First-principles data

At the LAK level, Pt5Ag4 (space group I4/mmm) (remark: doubtful: it includes the strain energy of another functional's geometry) shows an enthalpy of formation of 0.0 eV/atom.
At the LAK level, PdIr$_2$Zr (space group No. 123) shows an enthalpy of formation of -0.7 eV/atom.
According to RPA@PBEsol, Ti$_2$MgC (space group No. 160) (remark: doubtful: it includes the strain energy of another functional's geometry) has an enthalpy of formation of -0.5 eV/atom.
According to MS2, RuV (space group No. 74) (remark: doubtful: it includes the strain energy of another functional's geometry) has an enthalpy of formation of -0.3 eV/atom.
According to PBEsol, Pd$_3$HfSi$_5$ (space group No. 44) has an enthalpy of formation of -0.4 eV/atom.
According to MACE-MPA-0 (machine-learned potential), SbSnPS$_6$ (space group No. 146) has an enthalpy of formation of -0.1 eV/atom.
According to r²SCAN, RuTiZrCa$_3$O$_9$ (space group No. 38) has an enthalpy of formation of -2.9 eV/atom.
At the TM level, AgInSn (space group C2/m) (remark: doubtful: it includes the strain energy of another functional's geometry) shows an enthalpy of formation of 0.1 eV/atom.
According to PET-OMat-S (machine-learned potential), BeAg2GeS4 (space group I-4) has an enthalpy of formation of -0.4 eV/atom.
According to PBEsol, BiCuRb$_5$P (space group No. 160) has an enthalpy of formation of -0.2 eV/atom.
At the rev-vdW-DF2 level, CuZnInO3 (space group P3m1) shows an enthalpy of formation of -1.1 eV/atom.
At the LDA level, LuLaCl$_2$Br$_4$ (space group No. 5) (remark: doubtful: it includes the strain energy of another functional's geometry) shows an enthalpy of formation of -2.3 eV/atom.
At the LDA level, Al$_2$InScN$_4$ (space group No. 156) (remark: doubtful: it includes the strain energy of another functional's geometry) shows an enthalpy of formation of -1.3 eV/atom.
At the PET-OMat-S (machine-learned potential) level, CdAu$_2$GeTe$_4$ (space group No. 121) shows an enthalpy of formation of -0.2 eV/atom.
According to PET-OMat-S (machine-learned potential), Ca8CoNi3 (space group Pm) has an enthalpy of formation of -0.1 eV/atom.
At the vdW-DF-cx level, Sn$_2$CdMg$_3$O$_6$ (space group No. 99) (remark: doubtful: it includes the strain energy of another functional's geometry) shows an enthalpy of formation of -1.8 eV/atom.
At the HSE06 level, Zn$_5$CdMgO$_7$ (space group No. 160) (remark: doubtful: it includes the strain energy of another functional's geometry) shows an enthalpy of formation of -1.6 eV/atom.
At the r²SCAN level, tetragonal Rh6CoCuGa8 (space group I4/mmm) (remark: doubtful: it includes the strain energy of another functional's geometry) shows an enthalpy of formation of -0.6 eV/atom.
According to PBEsol, PbCdLi$_2$O$_4$ (space group No. 10) (remark: doubtful: it relaxed to a cell whose proportions differ from the given one's by over 8%) has an enthalpy of formation of -1.4 eV/atom.
According to r²SCAN, Ni$_5$Sn (space group No. 189) (remark: doubtful) has an enthalpy of formation of 0.0 eV/atom.
According to PBEsol, B$_2$Al$_4$N$_3$As$_3$ (space group No. 156) has an enthalpy of formation of -0.4 eV/atom.
According to LDA, VZrI$_6$ (space group No. 162) (remark: doubtful: it includes the strain energy of another functional's geometry) has an enthalpy of formation of -1.1 eV/atom.
According to SevenNet-l3i5 (machine-learned potential), MgB$_2$S$_4$ (space group No. 87) has an enthalpy of formation of -0.6 eV/atom.
At the WC level, CuRbGe$_2$ (space group No. 131) (remark: doubtful: it includes the strain energy of another functional's geometry) shows an enthalpy of formation of 0.6 eV/atom.